DFT-PBEsol gives the band of the Si-H stretch of SiH bonded to three Si (5 modes per cell) at the reacting site before the step Si-H* + MoCl5 → Si-MoCl4* + HCl on 2×1-reconstructed (100) face of silicon with one hydrogen atom chemisorbed on every dimer atom (1.2 nm² surface cell) (remark: not checked against measurements; rough, from few k-points) an infrared intensity (per cell, summed over both in-plane directions) of 93 km/mol.
rev-vdW-DF2 gives the band of the symmetric C-H stretch of CH3 bonded to N (4 modes per cell) at the reacting site before the step O-Hf(C5H5)(NMe2)2* → O-HfH(C5H5)(NMe2)* + MeN=CH2 (earlier: HfCp(NMe2)3 binds at O-H and loses NMe2 as HNMe2) on Q³ α-cristobalite SiO2(101) surface (4.9 SiOH nm⁻²) (1.6 nm² surface cell) (remark: not checked against measurements) an infrared intensity (per cell, field normal to the surface) of 45 km/mol.
DFT-PBEsol predicts that the band of the bend of OH bonded to two Al (the 2nd highest in wavenumber of 3 such; 2 modes per cell) at the reacting site after the step O-H* + MoF6 → O-MoF5* + HF on α-Al2O3(0001) (hydroxylated, bridging OH: 15.3 nm⁻²) (1.4 nm² surface cell) (remark: not checked against measurements; the product may have lower forms) has an infrared intensity (per cell, field normal to the surface) of 15 km/mol.
DFT-PBEsol gives the band of the antisymmetric N-H stretch of weakly hydrogen-bonded NH2 bonded to Si (5 modes per cell) at the reacting site before the step N-H* + Hf(NEtMe)4 → N-Hf(NEtMe)3* + HNEtMe on β-phase Si3N4 (0001) surface with areal densities of 6.0 NH2/nm² and 6.0 NH/nm² (1.5 nm² surface cell) (remark: not checked against measurements; rough, from few k-points) an infrared intensity (per cell, summed over both in-plane directions) of 180 km/mol.
rev-vdW-DF2 gives the band of the scissor of OH2 bonded to Ga (the higher in wavenumber of 2 such; one mode per cell) on GaN(0001) covered by 3/4 ML OH + 1/4 ML H2O at Ga atop sites (1.0 nm² surface cell) (remark: not checked against measurements; the slab has an unscreened polarization field) an infrared intensity (per cell, field normal to the surface) of 6.9 km/mol.
DFT-PBEsol gives the band of the bend of OH bonded to two Hf (the higher in wavenumber of 2 such; one mode per cell) at the reacting site before the step Mo(CO)6 → Mo(CO)5* + CO on hydroxylated monoclinic HfO2(-111) with terminal and bridging OH densities of 2.3 and 2.3 nm⁻² respectively (1.3 nm² surface cell) (remark: not checked against measurements) an infrared intensity (per cell, field normal to the surface) of 0.0 km/mol.